Simulation summary

According to optB86b-vdW, a parallel bilayer of BN midway between Ab Bc and Ab Ca stacking (compressive normal stress of 2 GPa across the layers, letters run bottom to top, capital letters denote anions) (remark: not checked against measurements; sensitive to the choice of valence shells) has an energy (enthalpy) relative to Ab Bc stacking of 6.92 meV per unit cell and an interlayer spacing between the facing atomic planes of 3.154 Å.